Calculated properties

Task: estimate the r2SCAN with spin–orbit coupling result for AlCuTeS in I2$_1$2$_1$2$_1$ (remark: The undoped crystal's own electrons and holes change the coefficient by 10 μV/K or more up to 10¹⁸ per cm³ at 900 K, and the second set's often at heavier doping and lower temperature too. Those values hang on the gap, and on giving electrons and holes the same relaxation time. r2SCAN usually makes a gap too narrow. HSE06 gives these bands a gap of 1.65 eV).
Answer: undoped Seebeck coefficient with scattering by density of states (600 K) -918 μV/K and undoped Seebeck coefficient with scattering by density of states (900 K) -620 μV/K

Q: What does HSE06 with spin–orbit coupling give for AgP$_{15}$ in P$\bar{1}$?
A: The undoped Seebeck coefficient with scattering by density of states (900 K) is -67 μV/K.